Calculated properties

Calculations on a complex of a N dopant on an O site and a Cl dopant on an O site (N$_\text{O}$–Cl$_\text{O}$) in alpha-alumina (R-3c) (charge +2, atom: Cl with 1 N at 1.80 Å and 3 Al at 2.14 to 2.30 Å, part of the defect) with PBEsol ΔSCF on r2SCAN geometries (remark: such values missed their lab check, which had only other elements; less sure, as charge may have moved towards the hole) yield a core-level Cl 2p binding-energy shift (relative to Cl on O's site at charge +1) of 1.81 eV.

With r2SCAN ΔSCF, we obtain for a complex of a F interstitial and a Cl dopant on a C site (F$_\text{i}$–Cl$_\text{C}$) in 4H-silicon carbide (P6$_{3}$mc) (4H polytype, charge +2, on the C site with 4 Si at 1.89 Å, atom: Cl with 4 Si at 2.13 to 2.51 Å and 1 F at 2.25 Å, part of the defect) (remark: such values missed their lab check, which had only other elements) a core-level Cl 2p binding-energy shift (relative to Cl on C's site at charge +3) of -1.18 eV, an initial-state part of the Cl 2p shift (relative to Cl on C's site at charge +3) of -1.31 eV and a final-state (screening) part of the Cl 2p shift (relative to Cl on C's site at charge +3) of 0.13 eV.

Calculations on Cl on O's site next to a vacancy of O in monoclinic ZrO2 (P21/c) (charge +3, on the O site with 3 Zr at 2.05 to 2.16 Å, atom: Cl with 4 Zr at 2.51 to 2.86 Å and 6 O at 2.64 to 3.11 Å, part of the defect) with r2SCAN ΔSCF (remark: such values missed their lab check, which had only other elements) yield a core-level Cl 2p binding-energy shift (relative to Cl on O's site at charge +1) of 0.73 eV, an initial-state part of the Cl 2p shift (relative to Cl on O's site at charge +1) of 0.77 eV and a final-state (screening) part of the Cl 2p shift (relative to Cl on O's site at charge +1) of -0.04 eV.